A Zn atom (neighbours O at 1.91, 1.94, 1.97 and 2.07 Å; nearest metal Zn at 2.81 Å; 4.31 Å from the defect) at an O vacancy (charge +1; the missing O was bonded to 2 Ga and 1 Zn; nearest metals Ga at 1.7 Å, Zn at 2.9 Å, Ga at 3.0 Å, Ga at 3.1 Å and Ga at 3.3 Å) in amorphous mixed oxide of indium, gallium and zinc in the atomic proportions 1:3:2 was studied in r²SCAN (remark: a learned potential made the glass; this form is never the stable one in HSE06), where its spin-up minus spin-down s-electron count in the atomic PAW sphere equals 0.003 electrons, its l = 1 projected spin population in the atom's PAW augmentation sphere equals 0.002 electrons and its l = 2 spin population in the atom's PAW augmentation sphere equals 0.001 electrons.

Within LAK on r²SCAN geometries, an In atom (neighbours O at 2.09, 2.13, 2.18, 2.18, 2.19 and 2.19 Å; nearest metal Zn at 2.96 Å; 4.18 Å from the defect) at interstitial H (charge 0; as H on metal; nearest metals Zn at 1.7 Å, Zn at 1.8 Å, Ga at 2.6 Å, Ga at 3.3 Å and Zn at 3.3 Å) in amorphous InGaZnO4 of low density (5.53 g/cm³) (remark: a learned potential made the glass; this form is never the stable one in HSE06) is found to have a spin-up minus spin-down s-electron count in the atomic PAW sphere of -0.003 electrons, a l = 1 projected spin population in the atom's PAW augmentation sphere of 0.001 electrons and a l = 2 spin population in the atom's PAW augmentation sphere of 0.005 electrons.

An O atom (neighbours Ga at 1.94 Å (which has 3 O), Ga at 2.08 Å (5 O), In at 2.24 Å (6 O), In at 2.26 Å (6 O); 2.79 Å from the defect) at an O vacancy holding two H (charge +1; as H2; the missing O was bonded to 1 In and 2 Ga; nearest metals Ga at 1.8 Å, In at 2.1 Å, Ga at 3.0 Å, Ga at 3.0 Å and Ga at 3.2 Å) in amorphous ternary oxide containing indium and gallium in a mole ratio of 1 to 1 was studied in LAK on r²SCAN geometries (remark: a learned potential made the glass; it may ionize in a larger cell; this form is never the stable one in HSE06), where its spin-up minus spin-down s-electron count in the atomic PAW sphere equals 0.005 electrons and its l = 1 projected spin population in the atom's PAW augmentation sphere equals 0.036 electrons.

An O atom (neighbours Ga at 1.88 Å (which has 3 O), Zn at 2.07 Å (4 O), Zn at 2.08 Å (4 O), In at 2.20 Å (5 O); 2.66 Å from the defect) at an O vacancy (charge +1; the missing O was bonded to 1 In, 1 Ga and 2 Zn; nearest metals Ga at 1.8 Å, In at 2.0 Å, Zn at 2.1 Å, Zn at 2.1 Å and Zn at 3.5 Å) in amorphous mixed oxide of indium, gallium and zinc in the atomic proportions 1:3:6 was studied in HSE06 on r²SCAN geometries (remark: a learned potential made the glass; this form is never the stable one in HSE06), where its spin-up minus spin-down s-electron count in the atomic PAW sphere equals 0.009 electrons and its l = 1 projected spin population in the atom's PAW augmentation sphere equals 0.055 electrons.

Within r²SCAN, an In atom (neighbours O at 2.03, 2.13, 2.17 and 2.35 Å; nearest metal In at 3.00 Å; 2.27 Å from the defect) with the most spin in its sphere at an O vacancy (charge +1; the missing O was bonded to 2 In and 2 Zn; nearest metals In at 2.3 Å, In at 2.3 Å, Zn at 2.7 Å, Zn at 3.1 Å and In at 3.7 Å) in amorphous mixed oxide of indium, gallium and zinc in the atomic proportions 2:1:2 (remark: a learned potential made the glass; it may ionize in a larger cell; this form is never the stable one in HSE06) is found to have a spin-up minus spin-down s-electron count in the atomic PAW sphere of 0.117 electrons, a l = 1 projected spin population in the atom's PAW augmentation sphere of 0.060 electrons and a l = 2 spin population in the atom's PAW augmentation sphere of -0.002 electrons.

A Zn atom (neighbours O at 1.90, 1.91 and 1.96 Å; H at 1.71 Å; nearest metal Zn at 3.01 Å; 1.71 Å from the defect) at an O vacancy holding two H (charge +1; as two H on metals; the missing O was bonded to 4 Zn; nearest metals Zn at 1.8 Å, Zn at 1.9 Å, Zn at 2.3 Å, Zn at 2.4 Å and Zn at 3.1 Å) in amorphous ternary oxide containing indium and zinc in a mole ratio of 1 to 5 was studied in r²SCAN (remark: a learned potential made the glass; the structure isn't a minimum in HSE06; this form is never the stable one in HSE06), where its spin-up minus spin-down s-electron count in the atomic PAW sphere equals -0.003 electrons, its l = 1 projected spin population in the atom's PAW augmentation sphere equals 0.021 electrons and its l = 2 spin population in the atom's PAW augmentation sphere equals 0.046 electrons.

Within r²SCAN, an In atom (neighbours O at 2.07, 2.09, 2.16, 2.21 and 2.34 Å; nearest metal Zn at 3.21 Å; 2.28 Å from the defect) at an O vacancy (charge +1; the missing O was bonded to 2 In and 2 Zn; nearest metals In at 1.8 Å, In at 2.3 Å, Zn at 2.5 Å, Zn at 2.9 Å and Zn at 2.9 Å) in amorphous In-Zn oxide (In:Zn = 1:3) (remark: a learned potential made the glass; it may ionize in a larger cell; this form is never the stable one in HSE06) is found to have a spin-up minus spin-down s-electron count in the atomic PAW sphere of 0.015 electrons, a l = 1 projected spin population in the atom's PAW augmentation sphere of 0.007 electrons and a l = 2 spin population in the atom's PAW augmentation sphere of 0.003 electrons.

Within r²SCAN, an In atom (neighbours O at 2.07, 2.09, 2.12 and 2.40 Å; nearest metal Ga at 2.92 Å; 2.31 Å from the defect) with the most spin in its sphere at an O vacancy holding one H (charge 0; as H on metal; the missing O was bonded to 3 In; nearest metals In at 2.0 Å, In at 2.3 Å, In at 2.5 Å, In at 3.0 Å and In at 3.5 Å) in amorphous mixed oxide of indium, gallium and zinc in the atomic proportions 3:2:1 (remark: a learned potential made the glass; it may ionize in a larger cell; this form is never the stable one in HSE06) is found to have a spin-up minus spin-down s-electron count in the atomic PAW sphere of 0.081 electrons, a l = 1 projected spin population in the atom's PAW augmentation sphere of 0.053 electrons and a l = 2 spin population in the atom's PAW augmentation sphere of 0.009 electrons.

A Ga atom (neighbours O at 1.82, 1.86 and 1.93 Å; nearest metal Ga at 2.78 Å; 1.76 Å from the defect) with the most spin in its sphere at an O vacancy (charge +1; the missing O was bonded to 2 Ga; nearest metals Ga at 1.8 Å, Ga at 1.9 Å, Ga at 2.6 Å, Ga at 3.6 Å and Ga at 3.6 Å) in Ga₂O₃ with an amorphous structure was studied in HSE06 on r²SCAN geometries (remark: a learned potential made the glass; the structure isn't a minimum in HSE06; this form is never the stable one in HSE06), where its spin-up minus spin-down s-electron count in the atomic PAW sphere equals 0.110 electrons, its l = 1 projected spin population in the atom's PAW augmentation sphere equals 0.124 electrons and its l = 2 spin population in the atom's PAW augmentation sphere equals 0.006 electrons.

Within LAK on r²SCAN geometries, a Zn atom (neighbours O at 1.93, 1.97, 2.03 and 2.08 Å; nearest metal Zn at 2.86 Å; 4.25 Å from the defect) at an O vacancy (charge +1; the missing O was bonded to 2 Ga and 1 Zn; nearest metals Ga at 1.6 Å, Ga at 1.9 Å, Zn at 2.2 Å, Zn at 3.0 Å and Zn at 3.4 Å) in amorphous ternary oxide containing gallium and zinc in a mole ratio of 1 to 5 (remark: a learned potential made the glass; the structure isn't a minimum in HSE06; this form is never the stable one in HSE06) is found to have a spin-up minus spin-down s-electron count in the atomic PAW sphere of 0.001 electrons, a l = 1 projected spin population in the atom's PAW augmentation sphere of 0.002 electrons and a l = 2 spin population in the atom's PAW augmentation sphere of 0.001 electrons.

Within r²SCAN, an H atom (neighbours Zn at 1.77 Å (which has 3 O), Zn at 1.78 Å (5 O), Zn at 1.80 Å (5 O); nearest O at 2.40 and 2.46 Å) at interstitial H (charge 0; as H on metal; nearest metals Zn at 1.8 Å, Zn at 1.8 Å, Zn at 1.8 Å, In at 2.9 Å and Zn at 3.3 Å) in amorphous In-Ga-Zn oxide (In:Ga:Zn = 5:1:6) (remark: a learned potential made the glass; the structure isn't a minimum in HSE06; this form is never the stable one in HSE06) is found to have a spin-up minus spin-down s-electron count in the atomic PAW sphere of 0.108 electrons.

Within LAK on r²SCAN geometries, an O atom (neighbours Ga at 1.80 Å (which has 3 O), Zn at 1.98 Å (4 O), In at 2.12 Å (5 O); 2.98 Å from the defect) at an O vacancy (charge +1; the missing O was bonded to 1 In, 1 Ga and 2 Zn; nearest metals Ga at 2.0 Å, Zn at 2.1 Å, Zn at 2.3 Å, In at 2.6 Å and Ga at 3.3 Å) in amorphous In-Ga-Zn oxide (In:Ga:Zn = 3:1:2) (remark: a learned potential made the glass; this form is never the stable one in HSE06) is found to have a spin-up minus spin-down s-electron count in the atomic PAW sphere of 0.006 electrons and a l = 1 projected spin population in the atom's PAW augmentation sphere of 0.086 electrons.

An O atom (neighbours Zn at 2.08 Å (which has 4 O), In at 2.17 Å (4 O), In at 2.22 Å (5 O), In at 2.35 Å (5 O); 2.0 Å from the defect) at an O vacancy (charge +1; the missing O was bonded to 4 In; nearest metals In at 1.9 Å, In at 2.1 Å, In at 2.1 Å, In at 2.5 Å and Zn at 3.2 Å) in amorphous In-Ga-Zn oxide (In:Ga:Zn = 5:1:3) was studied in r²SCAN (remark: a learned potential made the glass; the structure isn't a minimum in HSE06; it may ionize in a larger cell; this form is never the stable one in HSE06), where its spin-up minus spin-down s-electron count in the atomic PAW sphere equals 0.008 electrons and its l = 1 projected spin population in the atom's PAW augmentation sphere equals 0.049 electrons.

A Ga atom (neighbours O at 1.80, 1.82, 1.91 and 2.06 Å; H at 1.94 Å; nearest metal Ga at 2.85 Å; 1.85 Å from the defect) at an O vacancy holding two H (charge +1; as H2; the missing O was bonded to 4 Ga; nearest metals Ga at 1.9 Å, Ga at 2.2 Å, Ga at 2.3 Å, Ga at 2.3 Å and Ga at 3.3 Å) in amorphous ternary oxide containing indium and gallium in a mole ratio of 1 to 2 was studied in r²SCAN (remark: a learned potential made the glass; this form is never the stable one in HSE06), where its spin-up minus spin-down s-electron count in the atomic PAW sphere equals 0.009 electrons, its l = 1 projected spin population in the atom's PAW augmentation sphere equals 0.021 electrons and its l = 2 spin population in the atom's PAW augmentation sphere equals 0.009 electrons.

An O atom (neighbours In at 2.12 Å (which has 6 O), In at 2.14 Å (6 O), In at 2.18 Å (6 O); 2.84 Å from the defect) at an O vacancy (charge +1; the missing O was bonded to 2 In and 1 Ga; nearest metals Ga at 1.7 Å, In at 2.0 Å, In at 2.1 Å, In at 3.1 Å and Ga at 3.2 Å) in amorphous mixed oxide of indium, gallium and zinc in the atomic proportions 4:2:3 was studied in LAK on r²SCAN geometries (remark: a learned potential made the glass; this form is never the stable one in HSE06), where its spin-up minus spin-down s-electron count in the atomic PAW sphere equals 0.005 electrons and its l = 1 projected spin population in the atom's PAW augmentation sphere equals 0.045 electrons.

A Ga atom (neighbours O at 1.79, 1.85, 1.85 and 2.13 Å; nearest metal Ga at 2.82 Å; 2.05 Å from the defect) at an O vacancy (charge +1; the missing O was bonded to 2 Ga and 2 Zn; nearest metals Ga at 2.0 Å, Ga at 2.1 Å, Zn at 2.5 Å, Zn at 2.7 Å and Ga at 3.1 Å) in amorphous ternary oxide containing gallium and zinc in a mole ratio of 5 to 1 was studied in r²SCAN (remark: a learned potential made the glass; this form is never the stable one in HSE06), where its spin-up minus spin-down s-electron count in the atomic PAW sphere equals 0.006 electrons, its l = 1 projected spin population in the atom's PAW augmentation sphere equals 0.003 electrons and its l = 2 spin population in the atom's PAW augmentation sphere equals 0.000 electrons.